Calculated properties

[PBEsol] RbCs2I3 in I4/mmm, #139: formation energy from the elements = -1.7 eV/atom
[PET-MAD-S 1.6 (machine-learned potential)] TaZrSiGe in Pmmm, #47, under an applied pressure of 4 GPa: V/N = 17 Å³/atom
[PBEsol] TiZrO4 in Pc, #7, uniaxially strained by +0.75% along [100]: E_strained − E_unstrained = 0.410 meV atom⁻¹, uniaxial stress (tension positive) = 1.854 GPa
[PBEsol] willemite-II Si3N4 in I-43d, +2% uniaxial strain along [111]: E_strained − E_unstrained = 5.781 meV atom⁻¹, uniaxial stress (tension positive) = 9.560 GPa
[PBEsol] zinc blende BP in F-43m, #216, (001) in-plane biaxial strain of +3%, no out-of-plane cell relaxation: E_strained − E_unstrained = 25.71 meV atom⁻¹, mean in-plane stress σ∥ (positive = tensile) = 11.34 GPa
[PET-OMat-S+D3(BJ) (machine-learned potential)] Ga2InN3 in P3m1, #156: compression modulus = 152 GPa
[r²SCAN] gamma′-Co3Ti: density of states within about 0.2 eV of the Fermi energy = 1.155 states/eV per atom, average electron speed at the Fermi level = 2.553 10⁵ m/s
[PET-MAD-S 1.6 (machine-learned potential)] Mg4SiGe in R-3m, #166, biaxial ε∥ = +1.6%, (0001) plane: lowest zone-center optical phonon frequency (negative if imaginary) = 109.7 cm⁻¹